Computed values

a-SiO<sub>2</sub> with a surface OH coverage of 4.1 per nm², reaction O-H* + AlMe3 → O-AlMe2* + CH4 (AlMe3 = trimethylaluminium) at a full inhibitor layer of (dimethylamino)trimethylsilane (bound by SiMe3(NMe2) + H* → SiC3H9* + C2H7N; 2.8 per nm²), less one molecule per cell,, A = 1.45 nm² per cell
functional: optB88-vdW//r²SCAN+rVV10
remark: not checked against measurements; one patch of a glass that a learned potential made; the slab has a lower form
transition-state energy referenced to the reactants at infinite separation: -0.33 eV
transition-state energy relative to the adsorbed state: 0.66 eV
shift of the transition-state energy by the inhibitor, inhibited less uninhibited surface, each at its best site: 0.60 eV
reaction energy with the products still adsorbed, referenced to the separated reactants: -2.70 eV
E(separated products) − E(separated reactants): -2.42 eV